Relaxed structures from a DFT study of the gas-phase protolysis Hf(NH2)2I2 + NH3 → Hf(NH2)3I + HI

They can include metastable forms and fragments. Learned potentials proposed many of the starting structures.

A free molecule (4 H, 1 Hf, 2 I and 2 N atoms, singlet), relaxed in ωB97X-D3(BJ):
9
pbc="F F F"
Hf 0.207 -0.052 -0.592
I -0.962 1.161 -2.692
I 2.346 -1.537 -1.276
N 0.747 1.317 0.767
H 0.324 2.23 0.883
H 1.542 1.237 1.389
N -1.139 -1.221 0.333
H -1.463 -1.123 1.285
H -1.602 -2.013 -0.097

A free molecule (6 H, 1 Hf, 1 I and 3 N atoms, singlet), relaxed in ωB97X-D3(BJ):
11
pbc="F F F"
Hf 0.218 -0.409 0.032
I 1.48 -2.815 0.233
N -1.783 -0.644 -0.186
H -2.356 -1.259 0.379
H -2.361 -0.226 -0.902
N 0.878 0.66 -1.558
H 1.235 1.606 -1.538
H 0.961 0.299 -2.5
N 0.515 0.728 1.682
H -0.201 1.174 2.24
H 1.415 0.887 2.117

The reactants' complex (7 H, 1 Hf, 2 I and 3 N atoms, singlet), relaxed in ωB97X-D3(BJ):
13
pbc="F F F"
Hf 0.4 0.358 0.023
I -0.268 1.91 -2.137
I 2.538 -1.357 0.113
N 1.17 1.826 1.183
H 0.952 2.812 1.105
H 1.893 1.707 1.881
N -1.17 -0.198 1.174
H -1.858 -0.917 0.998
H -1.373 0.243 2.061
N -0.485 -1.402 -1.427
H 0.102 -1.469 -2.253
H -0.473 -2.313 -0.976
H -1.429 -1.199 -1.746
